{"formula": "La4PtZn3 intermetallic", "sg": "#123", "xc": "r²SCAN", "orbital-resolved DOS at EF for La 5d (eV⁻¹ per La atom)": 1.23, "orbital-resolved DOS at EF for La 4f (eV⁻¹ per La atom)": 0.12, "orbital-resolved DOS at EF for Pt 5d (eV⁻¹ per Pt atom)": 0.19, "orbital-resolved DOS at EF for Zn 3d (eV⁻¹ per Zn atom)": 0.020}
{"formula": "bismuth zirconium oxide (Bi6ZrO12)", "sg": "#148", "xc": "r²SCAN", "orbital-resolved DOS at EF for Bi 6s (eV⁻¹ per Bi atom)": 0.23, "orbital-resolved DOS at EF for Bi 6p (eV⁻¹ per Bi atom)": 0.074, "orbital-resolved DOS at EF for Zr 4d (eV⁻¹ per Zr atom)": 0.11, "orbital-resolved DOS at EF for O 2p (eV⁻¹ per O atom)": 0.42}
{"formula": "TiTa6Nb5 intermetallic", "sg": "#71", "xc": "r²SCAN", "orbital-resolved DOS at EF for Ti 3d (eV⁻¹ per Ti atom)": 1.47, "orbital-resolved DOS at EF for Ta 5d (eV⁻¹ per Ta atom)": 1.10, "orbital-resolved DOS at EF for Nb 4d (eV⁻¹ per Nb atom)": 1.09}
{"formula": "Ni14CuSi", "sg": "Amm2", "xc": "r²SCAN", "orbital-resolved DOS at EF for Ni 3d (eV⁻¹ per Ni atom)": 1.06, "orbital-resolved DOS at EF for Cu 3d (eV⁻¹ per Cu atom)": 0.17, "orbital-resolved DOS at EF for Si 3p (eV⁻¹ per Si atom)": 0.22}